At the r²SCAN with spin–orbit coupling level, MoPt2Si3 (space group Pmc21) (r2SCAN structure, axes a < c < b) shows a ballistic conductance per unit area across the (111) plane of 0.334 ×10¹⁵ S/m².

At the DFT (PBEsol) level, Mg3Ru2 (space group P4132) (r2SCAN structure) shows a ballistic conductance per unit area across the (001) plane of 0.227 ×10¹⁵ S/m², a ballistic conductance per unit area across the (110) plane of 0.235 ×10¹⁵ S/m² and a ballistic conductance per unit area across the (111) plane of 0.249 ×10¹⁵ S/m².

According to hybrid DFT (HSE06), AlB2-type scandium diboride (crystal structure from r2SCAN) has a ballistic conductance per unit area across the (0001) plane of 0.618 ×10¹⁵ S/m², a ballistic conductance per unit area across the (10-10) plane of 0.671 ×10¹⁵ S/m², a ballistic conductance per unit area across the (11-20) plane of 0.666 ×10¹⁵ S/m² and a ballistic conductance per unit area across the (10-11) plane of 0.652 ×10¹⁵ S/m².

According to hybrid DFT (HSE06), PtSbS (space group #198) (crystal structure from r2SCAN) has a ballistic conductance per unit area across the (001) plane of 0.244 ×10¹⁵ S/m², a ballistic conductance per unit area across the (110) plane of 0.238 ×10¹⁵ S/m² and a ballistic conductance per unit area across the (111) plane of 0.238 ×10¹⁵ S/m².

At the DFT (PBEsol) level, the Lu-Au compound LuAu₃ (space group #59) (r2SCAN-optimized geometry with lattice parameters a < c < b) shows a ballistic conductance per unit area across the (001) plane of 0.415 ×10¹⁵ S/m², a ballistic conductance per unit area across the (100) plane of 0.553 ×10¹⁵ S/m², a ballistic conductance per unit area across the (010) plane of 0.586 ×10¹⁵ S/m², a ballistic conductance per unit area across the (110) plane of 0.553 ×10¹⁵ S/m², a ballistic conductance per unit area across the (101) plane of 0.513 ×10¹⁵ S/m² and a ballistic conductance per unit area across the (011) plane of 0.529 ×10¹⁵ S/m².

At the DFT (r2SCAN) level, calcium rhodium hydride (Ca₄Rh₃H₁₂) (space group #229) (crystal structure from r2SCAN) shows a ballistic conductance per unit area across the (001) plane of 0.326 ×10¹⁵ S/m², a ballistic conductance per unit area across the (110) plane of 0.401 ×10¹⁵ S/m² and a ballistic conductance per unit area across the (111) plane of 0.446 ×10¹⁵ S/m².

According to r²SCAN with spin–orbit coupling, NiAs-type CuSn (space group #194) (crystal structure from r2SCAN) has a ballistic conductance per unit area across the (0001) plane of 0.800 ×10¹⁵ S/m², a ballistic conductance per unit area across the (10-10) plane of 0.836 ×10¹⁵ S/m², a ballistic conductance per unit area across the (11-20) plane of 0.838 ×10¹⁵ S/m² and a ballistic conductance per unit area across the (10-11) plane of 0.809 ×10¹⁵ S/m².

At the hybrid DFT (HSE06) level, Li2RhIn (space group F-43m) (r2SCAN structure) shows a ballistic conductance per unit area across the (001) plane of 0.736 ×10¹⁵ S/m², a ballistic conductance per unit area across the (110) plane of 0.688 ×10¹⁵ S/m² and a ballistic conductance per unit area across the (111) plane of 0.696 ×10¹⁵ S/m².